Calculated properties

Q: What does MACE-MPA-0 (machine-learned potential) give for Sc2InGaO6 [P-6m2] (remark: without LO-TO splitting)?
A: The highest-frequency Γ mode without LO–TO splitting is 673 cm^-1.

Q: What does LDA give for InS [P63/mmc] (started as NiAs type)?
A: The electronic density of states near the Fermi level (within about 0.2 eV) is 0.333 states/eV per atom and the Fermi-surface average of vF is 7.404 10⁵ m/s.

Q: What does vdW-DF-C09 give for hexagonal CdSe (under biaxial strain of -0.75% in the (0001) plane)?
A: The strain-induced change in total energy is 0.754 meV atom⁻¹ and the direction-averaged in-plane stress σip (positive for tension) is -0.568 GPa.

Task: estimate the PET-MAD-S 1.6 (machine-learned potential) result for cubic NaTaO3 [Pm-3m].
Answer: lowest zone-center optical phonon frequency (negative if imaginary) -71.55 cm^-1